| crystal | symmetry | case | expt. | functional | remark | result |
|---|---|---|---|---|---|---|
| 4H-SiC | - | C vacancy (V_C), at the k site of the C sublattice, magnetization 1 μB (charge state +1) and 0 μB (charge state 0), metastable geometry in charge state 0 | - | DFT-r2SCAN | this method missed its lab check | (+/0) charge transition level above the VBM 1.46 eV; donor ionization energy (+/0) 1.15 eV |
| rutile (TiO2) | - | Ti-site Ag (Ag_Ti), spin state with total moment 1 μB for defect charge 0 and 0 μB for defect charge -1, metastable form of the defect at charge 0 | - | DD-r2SCAN | the spin is unsure; depends on the cell's size | acceptor ionization energy (0/−) 0.88 eV; (0/−) charge transition level below the CBM 2.60 eV |
| monoclinic HfO2 | P2_1/c | Hf-site Pb (Pb_Hf), net magnetization 0 μB (q = 0), 1 μB (q = -1) | - | DFT-r2SCAN | one charge is never the lowest (negative U); this method missed its lab check | acceptor ionization energy (0/−) 2.56 eV; (0/−) charge transition level below the CBM 2.03 eV |
| 3R-MoS2 | - | Mo-site Ru (Ru_Mo) | - | G0W0 from r2SCAN + r2SCAN+rVV10 relaxation energies | less sure for a partly filled d or f shell; a charge may not be stable; not converged with the cell's size; not checked against measurements | (2+/+) charge transition level above the VBM -0.13 eV |
| baddeleyite (ZrO2) | - | Zr-site Os (Os_Zr), spin state with total moment 1 μB for defect charge -3 and 0 μB for defect charge -4, metastable form of the defect at charge -4 | - | HISS | one charge is never the lowest (negative U); it has rearranged away from the named sites; this method missed its lab check | (3−/4−) charge transition level above the VBM 6.03 eV; (3−/4−) charge transition level below the CBM 0.11 eV |
| rutile GeO2 | - | Si interstitial defect (Si_i) | - | HSE06 + a hydrogenic model with r2SCAN's band mass | a lower state may be missing; the host's gap may be too narrow; this method missed its lab check | (2+/+) charge transition level above the VBM 3.72 eV; (2+/+) charge transition level below the CBM 0.09 eV; (+/0) charge transition level above the VBM 3.78 eV; donor ionization energy (+/0) 0.02 eV |
| an adatom of Hf on free-standing monolayer 2H-MoSe2 | - | - | - | dielectric-dependent range-separated hybrid r2SCAN | the same atoms are lower as another defect; such values missed their lab check | (+/0) charge transition level above the VBM 1.42 eV; donor ionization energy (+/0) 1.02 eV; (+1/0) charge transition level relative to the vacuum level -4.57 eV; acceptor ionization energy (0/−) 2.12 eV; (0/−) charge transition level below the CBM 0.32 eV; (0/-1) charge transition level relative to the vacuum level -3.87 eV |
| cubic Sc2O3 | Ia-3 | interstitial H next to interstitial H, in its lowest form at each charge | - | DFT-HSE06 | the pair may not be bound; not checked against measurements | (2+/0) charge transition level above the VBM 3.45 eV; pressure coefficient of ε(+2/0) − EV -5 meV/GPa; pressure coefficient of the (+2/0) transition level relative to the conduction band, as depth below the CBM 13 meV/GPa |
| nitrogen substituting for oxygen in amorphous indium gallium zinc oxide (In:Ga:Zn = 3:1:2) | - | fourfold O site in the pristine host, with Ga at 1.95 Å and In at 2.08, 2.19 and 2.27 Å | - | DFT-HSE06 | a learned potential made the glass; not checked against measurements, and a related check on crystals missed; one site in one model | (+/−) charge transition level above the VBM 1.67 eV |
| additional Ca atom in F-doped silica glass (SiOF) with 7% F | - | averaged over cells with only the lowest-energy site of each counted | - | HSE06 on r2SCAN geometries | not checked against measurements; the glass is a bond-switching model | (2+/0) charge transition level above the VBM 4.92 eV |
| β-Si3N4 | - | Si-site Na (Na_Si) | - | G0W0 from r2SCAN + r2SCAN relaxation energies | an unsure finite-size correction; the host's gap may be too narrow; not converged with the cell's size; not checked against measurements | (2−/3−) charge transition level above the VBM 2.67 eV |
| 2H-WSe2 | - | Mg interstitial defect (Mg_i) | - | r2SCAN+rVV10 with HSE06 band edges | a lower state may be missing; a charge may not be stable | (2+/+) charge transition level above the VBM 1.20 eV; (2+/+) charge transition level below the CBM 0.31 eV |
| W on Zr's site in free-standing monolayer 1T-ZrSe2 | - | - | - | dielectric-dependent range-separated hybrid r2SCAN | such values missed their lab check | (2+/+) charge transition level above the VBM 0.25 eV; (2+/+) charge transition level below the CBM 1.57 eV; (+2/+1) charge transition level relative to the vacuum level -6.25 eV; (+/0) charge transition level above the VBM 0.59 eV; donor ionization energy (+/0) 1.23 eV; (+1/0) charge transition level relative to the vacuum level -5.91 eV |
| zinc-blende InSb | F-43m | Zn on In's site | InSb (F-43m): defect level above the valence band 0.0091 eV (for Zn, acceptor); InSb (zincblende, F-43m): defect level above the valence band 9.86 meV (for Zn, acceptor) | DD-RSH-CAM + a hydrogenic model with r2SCAN's band mass | an unsure finite-size correction; spin-orbit coupling matters here, and is left out; this method missed its lab check | acceptor ionization energy (0/−) 0.02 eV; (0/−) charge transition level below the CBM 0.42 eV |
| Cl adatom on free-standing phosphorene | - | - | - | r2SCAN+rVV10 + SOC | such values missed their lab check | (+/0) charge transition level above the VBM -0.06 eV; donor ionization energy (+/0) 1.09 eV; (+1/0) charge transition level relative to the vacuum level -5.25 eV; acceptor ionization energy (0/−) 0.86 eV; (0/−) charge transition level below the CBM 0.17 eV; (0/-1) charge transition level relative to the vacuum level -4.34 eV |
| zinc-blende CdS | - | Mg interstitial defect (Mg_i) | - | HSE06 + a hydrogenic model with r2SCAN's band mass | a lower state may be missing; this method missed its lab check | (2+/+) charge transition level above the VBM 2.00 eV; (2+/+) charge transition level below the CBM 0.11 eV; (+/0) charge transition level above the VBM 2.08 eV; donor ionization energy (+/0) 0.03 eV |